First-principles data

crystal	symmetry	theory	remark	top zone-centre optical mode [cm⁻¹]
GaAl3N3P	P3m1	r2SCAN+rVV10	without LO-TO splitting	822
Na6SrF8	R-3	r2SCAN meta-GGA	without LO-TO splitting	358